At the LDA level, an ultrathin sheet of Hf2Pt2S3Se5 (No. 8) (1 ML) (remark: doubtful: it includes the strain energy of another functional's geometry) shows a formation energy per atom of -0.8 eV per atom.

According to GFN1-xTB (tight binding), neutral silicon on the germanium site in GeSiC (No. 164) (supercell size: 24 atoms) has a density of states within about 0.4 eV of the Fermi energy of 0.143 states/eV per atom.

At the vdW-DF-cx level, MgTaOs2 (P4/mmm) shows an average volume per atom of 15 Å3/atom.

According to HSE06, La3Pt2NiSn3 (No. 189) (remark: doubtful: it includes the strain energy of another functional's geometry) has a formation energy per atom of -1.1 eV per atom.

At the PET-OMAD-S (machine-learned potential) level, Pt3CuAl6 (No. 156) (remark: without LO-TO splitting) shows a maximum zone-center phonon frequency (no LO-TO splitting) of 377 cm^-1.

At the PBEsol level, Ga3As2Sb (No. 4) shows a unit cell dimension a of 4.094 angstrom, a unit cell dimension b of 6.759 angstrom and a cell length c of 10.84 angstrom.

At the LDA level, a neutral As-on-Te antisite (3-fold site) in As10Te3 (R-3m) (52-atom cell, As-rich) (remark: doubtful: it includes the strain energy of another functional's geometry) shows a ΔE_f of 0.2 eV.

According to HISS, the (100) surface of MgGa2Al2 (I4/mmm) (6.2 Å film) (remark: doubtful: it includes the strain energy of another functional's geometry) has an E_surf of 0.9 J m-2.

According to HISS+SOC, the (110) surface plane of MgNi2Ga (No. 123) (6.2 Å thick) has an E_vac − E_F of 4.5 eV.

At the PBEsol level, Sb substituting for Se (site 1 of 3) in Be2ZnSe3 (Cc) (1 in 18) shows an energy of substitution of 3.1 eV.

According to MACE-MPA-0 (machine-learned potential), TiNb2B2 (No. 127) has a formation energy per atom of -0.7 eV per atom.

According to r2SCAN, the (100) surface plane of Ca2LaAu2 (No. 127) (11.8 Å thick) has a calculated band gap E_g of 0.0 eV.

According to PBEsol, Au4SiGeO6 (No. 1) has an absorption edge at α = 10 μm⁻¹ of 2.569 eV, a reflectance at 589 nm of 23.13 %, a n(589 nm) of 2.833, a k at 589 nm of 0.220, a n(193 nm) of 1.877 and a k at 193 nm of 1.159.

At the r2SCAN level, tellurium substituting for bromine in RbMgSbBr6 (No. 149) (16.7% Te substitution) (remark: doubtful: the k-mesh, or the interpolation on it, may be too coarse) shows a calculated max. energy gap near E_F of 0.786 eV.

According to HSE06, the (11-20) surface plane of InGa2BAs4 (No. 160) (7.8 Å thick) has a calculated band gap E_g of 1.4 eV.

According to r2SCANh, Sb2AsS2 (No. 12) has a calculated max. energy gap near E_F of 0.717 eV and a calculated HOMO-LUMO gap of 0.717 eV.

According to r2SCAN, the (111) surface plane of Se (No. 221) (16.1 Å thick) has an E_surf of 0.4 J m-2. In the lab, Se (P3121) shows a mean surface energy of 0.291 J/m² (sessile drop).

At the OFR2 level, Pb substituting for As (site 2 of 2) in Cs2Mo3As3 (P-6m2) (1 in 12) shows a density of states within about 0.4 eV of the Fermi energy of 0.543 states/eV per atom.

At the r2SCAN level, the (110) surface plane of Ba2MgBi2 (No. 36) (9.6 Å thick) shows an ionization energy of 2.9 eV.

According to PET-OMat-S (machine-learned potential), Si substituting for As (site 5 of 6) in Ga5BAs6 (P1) (1 in 24) has an energy of substitution of 0.5 eV.

At the HSE06 level, zirconium substituting for molybdenum in α-MoB2 (1/18 substitution) shows a density of states within about 0.4 eV of the Fermi energy of 0.385 states/eV per atom.

At the HSE06 level, arsenic substituting for sulfur (site 1 of 2) in BaCu2SnS4 (No. 152) (1/12 substitution) (remark: doubtful: it includes the strain energy of another functional's geometry) shows an energy of substitution of 2.1 eV.

At the MS-PBEl level, the (100) surface plane of IrIn (No. 12) (12.0 Å thick) (remark: doubtful: the cells may differ in a second way, such as a distortion that only some of them made, so their differences needn't come from the stated change) shows an E_vac − E_F of 4.0 eV.

According to PBEsol, a neutral Ca vacancy in Ca2Pt4Zn3Ga (P-4m2) (30-atom cell, from the pure elements) has a ΔE_f of 3.8 eV.